{"formula": "acac/Ru(10-11)", "case": "1.59 nm² cell, acac: acetylacetonate", "xc": "r2SCAN+rVV10//rev-vdW-DF2", "remark": "not checked against measurements; a forced packing, past saturation", "integral formation energy per adsorbate at 4.4 nm⁻² coverage, vs. CH4(g), H2O(g) and H2(g) [eV]": 4.92}
{"formula": "H interstitial near the amorphous HfO2/monolayer MoS2 interface", "case": "0.3 Å into the monolayer MoS2 from interface 1, bonded to 1 O at charge +1, bonded to 1 Hf at charge -1", "xc": "HISS", "remark": "one site in one model; one charge is only metastable; its depth differs with its charge; the same calculation in HSE06 missed its lab check", "(+1/-1) charge transition level above the VBM of monolayer MoS2 [eV]": 2.91}
{"formula": "isolated Si adatom on C54-type TiSi2(011) with Si termination", "case": "top atoms shifted to the lowest form found in the cut's own cell, with a the shortest axis and c the longest", "xc": "DFT (PBEsol)", "remark": "not checked against measurements; its lowest form is Si vacancy plus 2 × Si adatom; this form of the face wouldn't be stable in equilibrium", "E_f^eff at 300 °C (relative to stoichiometric bulk) [eV]": -0.46}
{"formula": "P(NMe2)3 adsorbed on α-cristobalite SiO2(101) with 4.9 single silanols per nm²", "case": "coverage 0.61 per nm², intact", "xc": "HSE06-D3//r2SCAN+rVV10", "remark": "the same calculation in r2SCAN+rVV10 missed its lab check", "adsorption energy E_ads (negative = exothermic) [eV]": -0.98}
{"formula": "low-density a-InGaZnO4 (ρ = 4.75 g/cm³)", "case": "Ga atom (bonded to 4 O at 1.83 to 1.89 Å), quenched structure 4, no defects", "xc": "LAK on r2SCAN geometries", "remark": "such values missed their lab check; a learned potential made the glass", "nuclear quadrupole coupling constant C_Q of ⁷¹Ga [MHz]": 14.9}
{"formula": "gaseous Ru(OAc)3", "case": "name: tris(acetato)ruthenium", "xc": "r2SCAN-D4//ωB97X-D3(BJ)", "remark": "not checked against measurements", "vertical IP [eV]": 7.82, "ionization energy (adiabatic) [eV]": 7.60, "vertical electron affinity (VEA) [eV]": 1.28, "adiabatic electron affinity (AEA) [eV]": 1.52, "vertical detachment energy of the anion [eV]": 1.78}
{"formula": "polar orthorhombic (Pca21) HfO2 with Mn on 9.38% of the cation sites and compensating vacancies on 4.69% of the O sites", "case": "stress-free, one quasi-random Hf29Mn3O61 cell, lowest unconstrained path found for polarization reversal in 32 formula units", "xc": "HSE06 on r2SCAN+rVV10 geometries", "remark": "the polar phase is strongly distorted", "computed energy gap (at the transition state) [eV]": 3.56}
{"formula": "Si(100)-(2×1), with one H on each dimer atom", "case": "C atom (in C4F5; bonded to 2 C, and to Si of the surface) of reacted hexafluorobutadiene (split into C4F5 (on Si) and F (on Si)), coverage 0.85 per nm²", "xc": "r2SCAN on r2SCAN+rVV10 geometries", "remark": "other products may be lower", "Bader atomic charge q(C) in the electronic ground state [e]": -0.24, "final-state Bader charge of C, including the core-hole charge [e]": -1.36, "Bader electrons gained by the adsorbate upon core-hole creation (overestimates the charge transfer)": 0.27}
{"formula": "gas-phase dissociative ionization e⁻ + SnH2(OMe) → SnH(OMe) + H⁺ + 2 e⁻", "xc": "CCSD(T)//ωB97X-D3(BJ)", "remark": "not checked against measurements", "thermodynamic threshold energy at 0 K [eV]": 15.05}
{"formula": "wurtzite gallium mononitride", "sg": "P63mc, hexagonal", "case": "F interstitial paired with the H interstitial (F_i–H_i), charge +1, spin 1/2, about C1 symmetry, nucleus: Ga with 4 N at 1.93 to 1.96 Å, 4.32 Å from the atom with the most spin", "xc": "PBEsol on HSE06 geometries", "remark": "a lower, rearranged state exists", "nuclear quadrupole coupling constant (NQCC) of gallium-69 [MHz]": -6.72, "spin density integrated over the atom's Voronoi cell [electrons]": 0.010}
{"formula": "a free-standing (101) film of 6 cation layers cut from rutile (P42/mnm) TiO2", "case": "at +2% biaxial strain, bare", "xc": "r2SCAN+rVV10", "remark": "not checked against measurements; the k-mesh can miss a band edge", "E_ea relative to the bulk conduction-band edge (mean of both sides) [eV]": 4.58}
{"formula": "wurtzite AlN with Zn on 8.33% of the cation sites and Si on 8.33% of the cation sites", "case": "stress-free, one quasi-random Al40Zn4Si4N48 cell", "xc": "HSE06 hybrid DFT", "static k value perpendicular to the c-axis at fixed strain": 8.08, "ε_∥(0) for E ∥ c at fixed strain": 9.52}
{"formula": "P in place of one Cu atom in the top plane of the Cu(111) surface", "xc": "r2SCAN+rVV10 on rescaled rev-vdW-DF2 geometries", "remark": "the same calculation in rev-vdW-DF2 missed its lab check on pure metals", "E_subst for P replacing Cu, with μ(P) = E(PH3, gas) − (3/2)E(H2, gas) and μ(Cu) = E(solid Cu) per atom [eV]": -1.06, "energy change on moving the impurity to this site from an equivalent site 4.1 Å below the surface [eV]": -1.01}
{"formula": "w-Al0.83Sc0.17N:Ga with Ga at 50% of cation sites", "case": "fully relaxed, single Ga24Al16Sc8N48 SQS", "xc": "DFT-LDA", "a lattice parameter [Å]": 3.186, "unit-cell dimension along the c axis [Å]": 5.091}
{"formula": "near-interfacial V_O in model 2 of an amorphous SiO2/InGaZnO4 bilayer, both layers amorphous", "case": "at a depth of 2.1 Å in amorphous InGaZnO4 from interface 2, with 1 Ga, 2 In and 1 Zn nearest neighbors, E_F = E_VBM of a-InGaZnO4, relative to molecular O2", "xc": "HSE06 hybrid DFT", "remark": "one site in one model; not checked against measurements", "defect formation energy in charge state 0 [eV]": 4.34}
{"formula": "titanium monosilicide", "sg": "Pnma, orthorhombic", "case": "Ti substituting for Si and paired with an Si self-interstitial, lowest-energy configuration found", "xc": "RPBE + dilute-defect thermodynamics with r2SCAN vibrations", "remark": "not checked against measurements", "log₁₀ of the thermal-equilibrium defect concentration per lattice site at 400 °C at exact stoichiometry": -38.0, "log₁₀ of the thermal-equilibrium defect concentration per lattice site at 400 °C for an 0.2 at.% Si excess": -47.6, "log₁₀ of the thermal-equilibrium defect concentration per lattice site at 400 °C for an 0.2 at.% Ti excess": -28.3}
{"formula": "amorphous phase of In-Ga-Zn-O with 1:1:2 cation stoichiometry", "case": "O atom (bonded to 1 In and 2 Ga at 1.87 to 2.26 Å), quenched structure 1, no defects", "xc": "HSE06 on r2SCAN geometries", "remark": "such values missed their lab check; a learned potential made the glass", "¹⁷O quadrupolar coupling constant C_Q [MHz]": -4.14}
{"formula": "loss of one Cl atom from adsorbed AlHCl2 to the Rh(111) surface, leaving AlHCl* and Cl*", "xc": "r2SCAN+rVV10//rev-vdW-DF2", "remark": "the same calculation in rev-vdW-DF2 missed its lab check; the slab's lower magnetic state isn't used", "energy barrier for the surface reaction from the adsorbed initial state [eV]": 0.15, "transition-state level on the energy profile, with the gas-phase reactant as zero [eV]": -3.16}
{"formula": "fluorinated α-Al2O3(1-102), with 8.2 terminal F and 8.2 bridging F per nm²", "case": "recoil ejection of F from the surface, single trajectory, F bonded to 1 surface Al atom and 0.01 Å lower than the highest atom, given 8.636 eV of kinetic energy along the outward normal, 1.22 nm² supercell, T = 0 K", "xc": "r2SCAN molecular dynamics", "largest force drawing F back toward the surface [eV/Å]": 4.94, "F height change z − z_0 at the peak restoring force [Å]": 0.53, "emission angle with respect to the normal at the moment the fluorine escapes the surface [degrees]": 16, "E_∥ of F as it clears the surface [eV]": 0.06, "kinetic energy E_k of the slab as the fluorine atom comes free of the surface [eV]": 0.32, "greatest atomic displacement in the substrate at the instant the recoiling F escapes [Å]": 0.97}
{"formula": "amorphous phase of In-Ga-Zn-O with 4:2:3 cation stoichiometry", "case": "O atom (bonded to 2 In and 2 Ga; 3.32 Å from the defect) at interstitial H (charge -1; as H on metal; nearest metals In at 1.8 Å, In at 2.2 Å, Zn at 2.4 Å, In at 2.5 Å and In at 3.1 Å)", "xc": "r2SCAN meta-GGA", "remark": "such values missed their lab check; a learned potential made the glass; usually not the lowest form at this charge", "¹⁷O quadrupolar coupling constant C_Q [MHz]": -2.19, "electric field gradient asymmetry parameter": 0.38}
{"formula": "SiH3* on Si-terminated CoSi2(111) precovered by CH2CHCH2* at 6.3 nm⁻²", "case": "1.12 nm² surface supercell", "xc": "rev-vdW-DF2", "remark": "the surface itself rearranges; the layer rearranges into a higher form than its reference, and a lower one may exist; the search may have missed a lower arrangement of the layer", "nearest-neighbor distance from adsorbate Si to surface Si [Å]": 2.36, "longest Si-H bond length in the adsorbate [Å]": 1.49}
{"formula": "an isolated pair of neutral Mg and Bi atoms", "case": "lowest electronic state found, head-on collision, by centre-of-mass energy", "xc": "scalar-relativistic LDA", "remark": "not checked against measurements; lacks spin-orbit coupling, which matters here", "r_min(E = 1 eV) [Å]": 2.069, "r_min(E = 3 eV) [Å]": 1.911, "r_min(E = 10 eV) [Å]": 1.647, "r_min(E = 30 eV) [Å]": 1.359, "r_min(E = 100 eV) [Å]": 1.058}
{"formula": "m-zirconium(IV) oxide", "case": "Au-on-Zr substitution (Au_Zr), energetically preferred configuration in each charge state", "xc": "HSE06 hybrid DFT", "remark": "not checked against measurements", "lowest diagonal component of the elastic dipole tensor in its principal axes, for charge state +1 and a Fermi level at the valence band edge (positive if it swells the crystal) [eV]": -10.1, "intermediate principal value of the elastic dipole tensor (positive = expansive) for charge state +1, Fermi level at the VBM [eV]": 0.7, "highest principal component of the elastic dipole tensor, P_max (charge state +1, Fermi level at the valence band maximum, positive for expansion of the host) [eV]": 7.9}
{"formula": "CH adlayer on Al-terminated Al3Ti(110)", "case": "1.4 nm² surface supercell", "xc": "rev-vdW-DF2", "remark": "not checked against measurements", "E_f per adsorbate at 0.7 nm⁻² (average, referenced to CH4(g) and H2(g)) [eV]": 1.23, "E_f per adsorbate at 2.1 nm⁻² (average, referenced to CH4(g) and H2(g)) [eV]": 1.25, "E_f per adsorbate at 4.3 nm⁻² (average, referenced to CH4(g) and H2(g)) [eV]": 1.31, "E_f per adsorbate at 6.4 nm⁻² (average, referenced to CH4(g) and H2(g)) [eV]": 1.38}
{"formula": "electron-induced loss of a singly charged chlorine cation from gas-phase CoCl2(AsH3) leaving neutral CoCl(AsH3) and 2 free electrons", "xc": "CCSD(T)//ωB97X-D3(BJ)", "remark": "not checked against measurements", "thermodynamic threshold energy at 0 K [eV]": 16.45}
{"formula": "Al(N(CH3)2)Br2 adsorbate on Al3Ta(110) with Al termination", "xc": "rev-vdW-DF2", "remark": "this method missed its lab check on binding energies", "G_ads (harmonic), 10 Pa, 200 °C [eV]": -1.36, "G_ads (harmonic), 10 Pa, 300 °C [eV]": -1.07, "G_ads (harmonic), 10 Pa, 400 °C [eV]": -0.78}
{"formula": "water-induced Si–C bond rupture in a low-κ organosilicate modeled as a SiF3-CH3 cluster in aqueous solution", "case": "2 additional explicit water molecules, pure water, associative mechanism", "xc": "DLPNO-CCSD(T)/CBS//B3LYP-D4 plus ωB97M-V/SMD solvation", "remark": "this method missed its lab check", "relative free energy of the product complex (PC) at 25 °C, with the sum of the isolated reactants set to zero [kJ mol⁻¹]": -61.3}
{"formula": "bare TiN(100)", "case": "reaction [C4H9S]* + WCl5 → Cl* + [C4H9S]WCl4 at a full inhibitor layer of butanethiol (bound by BuSH → C4H9S* + ½ H2; 5.6 per nm²), less one molecule per cell,, 1.78 nm² cell, gas at 10 Pa", "xc": "transition-state theory on optB88-vdW//r2SCAN+rVV10", "remark": "not checked against measurements; from a constrained structure, not a true saddle; its electronic state is in doubt; the reference layer relaxed to a lower form; the top may be a constrained point on the way into the layer; with estimated vibrations", "E_a(from adsorbed state, 400 °C) in the Arrhenius rate law [eV]": 1.08, "base-10 logarithm of the unimolecular rate constant from the adsorbed state in s⁻¹ at 400 °C": 4.1}
{"formula": "bilayer of H-WSTe (Te-W-S from the bottom) on MoSe2 in AbA BcB stacking", "case": "site order bottom to top, uppercase = anion, coherently strained layers", "xc": "HSE06 on r2SCAN+rVV10 geometries", "remark": "not checked against measurements", "absolute Γ-point VBM position (referenced to the vacuum above) [eV]": -6.169, "VBM weight on layer 1 from the bottom [%]": 2, "VBM weight on layer 2 from the bottom [%]": 98, "conduction band minimum at K relative to the top vacuum level [eV]": -5.358, "contribution of layer 1 from the bottom to the conduction band minimum [%]": 100, "contribution of layer 2 from the bottom to the conduction band minimum [%]": 0.00}
{"formula": "Ir", "sg": "Fm-3m", "case": "randomly placed Cu atoms on Ir sites, 2.9 per 100 lattice sites", "xc": "r2SCAN on PBEsol geometries", "g(E_F), electronic density of states per atom at the Fermi level [states/(eV atom)]": 0.86}
{"formula": "gas-phase reaction Cu(OiPr) → Cu + OiPr", "xc": "a collision-limit estimate on ωB97M(2)//PBE0-D3(BJ)", "remark": "not checked against measurements", "log10 of the upper-bound first-order rate constant (s⁻¹) in the high-pressure limit at 200 °C": -13.2, "log10 of the upper-bound first-order rate constant (s⁻¹) in the high-pressure limit at 300 °C": -8.0, "log10 of the upper-bound first-order rate constant (s⁻¹) in the high-pressure limit at 400 °C": -4.3}
{"formula": "bare hexagonal La2O3(0001)", "case": "surface O atom (bonded to 4 La; 0.7 Å below the adsorbate-free surface's top heavy atom) beside reacted MeOH (split into CH3O (on La) and H (on La and O)), coverage 0.83 per nm²", "xc": "HSE06 ΔSCF on r2SCAN+rVV10 geometries", "remark": "its lab check passed, but had no case like this; other products may be lower; a little less sure, as it converged slowly", "E_B(O 1s) (adsorbate-free surface E_vac = 0, calibrated to one experimental line) [eV]": 533.07}